r²SCAN ΔSCF on r²SCAN+rVV10 geometries run on hydroxylated monoclinic ZrO2(001), with 7.5 bridging OH per nm², O atom (in Cl2HHfO; bonded to H and Hf, and to Zr of the surface) of the adsorbed product of the step O-HfCl3* + H2O → O-HfCl2(OH)* + HCl (earlier: HfCl4 binds at O-H and loses Cl as HCl), coverage 0.93 per nm² (remark: its lab check passed, but had no case like this; the product may have lower forms) finished: O 1s BE (vs. E_vac of the adsorbate-free surface, one-point calibration to experiment) = 537.02 eV, E_B(O 1s) − E_B(substrate O 1s) = 2.00 eV, initial-state contribution to the substrate-referenced oxygen 1s binding-energy shift = 0.68 eV, final-state component of the O 1s CLS (referenced to the substrate line) = 1.32 eV
PBEsol ΔSCF on r²SCAN+rVV10 geometries run on hydroxylated hexagonal La2O3(0001), with 10.0 OH per nm², surface O atom (bonded to H and 2 La, and to Hf of the adsorbate; donating an H bond to O; 0.1 Å above the adsorbate-free surface's top heavy atom) beside the adsorbed product of the step O-H* + Hf(NEtMe)4 → O-Hf(NEtMe)3* + HNEtMe, coverage 0.83 per nm² (remark: its lab check passed, but had no case like this; one of several forms of this termination; the surface is metastable, as it has a lower form; the product may have lower forms; a little less sure, as it converged slowly) finished: O 1s BE (vs. E_vac of the adsorbate-free surface, one-point calibration to experiment) = 534.68 eV
HSE06 ΔSCF on r²SCAN+rVV10 geometries run on amorphous HfO2 bearing 6.7 OH groups per square nanometer, O atom (bonded to C and Ti) of intact adsorbed Ti(OMe)4, surface coverage 0.84 nm⁻² (remark: its lab check passed, but had no case like this; one small patch, and a learned potential made the glass; a bond of the surface opens) finished: O 1s BE (vs. E_vac of the adsorbate-free surface, one-point calibration to experiment) = 536.39 eV, E_B(O 1s) − E_B(substrate O 1s) = 2.04 eV
HSE06 ΔSCF on r²SCAN+rVV10 geometries run on α-cristobalite SiO2(101) with 4.9 single silanols per nm², O atom (in C4H11HfO2; bonded to C and Hf; one of 2 alike) of the adsorbed product of the step O-Hf(OEt)3* → O-HfH(OEt)2* + MeCH=O (earlier: Hf(OEt)4 monomer binds at O-H and loses OEt as EtOH), coverage 0.61 per nm² (remark: its lab check passed, but had no case like this; the product may have lower forms) finished: O 1s BE (vs. E_vac of the adsorbate-free surface, one-point calibration to experiment) = 536.80 eV, E_B(O 1s) − E_B(substrate O 1s) = -1.16 eV
HSE06 ΔSCF on r²SCAN+rVV10 geometries run on Si(100)-(2×1) slab with one OH at the same end of every dimer in a row and one H at the opposite end, surface O atom (bonded to H and Si, and to B of the adsorbate; donating an H bond to O; level with the adsorbate-free surface's top heavy atom) beside intact adsorbed BMe3, surface coverage 0.85 nm⁻² (remark: its lab check passed, but had no case like this; the surface is metastable, as it has a lower form) finished: O 1s BE (vs. E_vac of the adsorbate-free surface, one-point calibration to experiment) = 537.11 eV
r²SCAN ΔSCF on r²SCAN+rVV10 geometries run on hydroxylated anatase TiO2(001) surface (4.7 terminal OH/nm²), surface O atom (bonded to H and Ti, and to Hf of the adsorbate; 0.5 Å above the adsorbate-free surface's top heavy atom) beside intact adsorbed HfI4, surface coverage 0.78 nm⁻² (remark: its lab check passed, but had no case like this; the real surface's full reconstruction is left out) finished: O 1s BE (vs. E_vac of the adsorbate-free surface, one-point calibration to experiment) = 537.54 eV, E_B(O 1s) − E_B(substrate O 1s) = 1.89 eV, initial-state contribution to the substrate-referenced oxygen 1s binding-energy shift = 0.73 eV, final-state component of the O 1s CLS (referenced to the substrate line) = 1.16 eV
PBEsol ΔSCF on r²SCAN+rVV10 geometries run on hydroxylated α-Al2O3(0001), with 15.3 bridging OH per nm², surface O atom (bonded to H and 2 Al, and to Al of the adsorbate; level with the adsorbate-free surface's top heavy atom; one of 2 alike) beside the adsorbed product of the step O-H* + AlMe2(OiPr) → O-AlMe(OiPr)* + CH4, coverage 0.73 per nm² (remark: its lab check passed, but had no case like this; the product may have lower forms) finished: O 1s BE (vs. E_vac of the adsorbate-free surface, one-point calibration to experiment) = 536.35 eV, E_B(O 1s) − E_B(substrate O 1s) = 2.01 eV
PBEsol ΔSCF on r²SCAN+rVV10 geometries run on fluorinated wurtzite ZnO(10-10), with 11.9 F per nm², O atom (bonded to Mo, and to Zn of the surface; one of 2 alike) of intact adsorbed MoO2Cl2, coverage 0.75 per nm² (remark: its lab check passed, but had no case like this; the surface is metastable, as it has a lower form; partly dissociated, with a bond stretched by over 18%; at best metastable, as a reacted form is lower; a bond of the surface opens) finished: O 1s BE (vs. E_vac of the adsorbate-free surface, one-point calibration to experiment) = 537.47 eV, E_B(O 1s) − E_B(substrate O 1s) = 0.28 eV
PBEsol ΔSCF on r²SCAN+rVV10 geometries run on AlN(10-10) with one OH on each surface Al atom and one H on each surface N atom, surface O atom (bonded to H and Al, and to Zr of the adsorbate; donating an H bond to O; level with the adsorbate-free surface's top heavy atom; one of 2 alike) beside intact adsorbed ZrCl4, surface coverage 1.08 nm⁻² (remark: its lab check passed, but had no case like this; the surface is metastable, as it has a lower form) finished: O 1s BE (vs. E_vac of the adsorbate-free surface, one-point calibration to experiment) = 536.85 eV